| Formula | Space group | Method | Result |
|---|---|---|---|
| CsIrSi | P4/nmm | DFT (PBE) | average volume per atom 35.8 Å3/atom |
| LiPdTe4Zr | P3m1 | r²SCAN+rVV10 | calculated Eg 0.00 eV |
| PdSnF8 | C2/m | r²SCAN+rVV10 | ρ 5.04 g cm⁻³; decomposition energy ΔEd (compound minus competing phases) 57 meV per atom; cohesive energy (E_coh) 3.47 eV/atom |
| Cu4Er3Si4 | Immm | r2SCAN meta-GGA | formation energy from the elements -0.69 eV/atom |